First-principles data

crystal	functional	hole barrier from the first layer into the second [eV]	theoretical first layer's gap [eV]	theoretical second layer's gap [eV]
InSb/Cd0.6875Mg0.3125Se0.125Te0.875 heterostructure, (110) orientation, at the in-plane lattice constant of InSb	HSE06+SOC	0.942	0.077	1.563